compound & symmetry & theory & bulk modulus B [GPa] \\
\hline
LaMg$_{4}$Ag$_{2}$ & No. 65 & r2SCAN & 50 \\
hexagonal Ru$_2$NdBa$_3$O$_9$ & #176 & r2SCAN & 123 \\
SrMg$_{2}$Pd$_{3}$ & No. 191 & r2SCAN & 76 \\
Cr3Ga4 & C2/m & r2SCAN & 75 \\